First-principles data

ScPd5Zn4 (P4/mmm)
functional: DFT-r2SCAN
electronic DOS at the Fermi energy: 0.29 per eV per atom

Ba2RhGa2 (C2/m)
functional: DFT-r2SCAN
electronic DOS at the Fermi energy: 0.62 per eV per atom

YPd2Si (Pnma)
functional: DFT-r2SCAN
electronic DOS at the Fermi energy: 0.36 per eV per atom

ThReBr (P-3m1)
functional: r2SCAN+rVV10
electronic DOS at the Fermi energy: 0.51 per eV per atom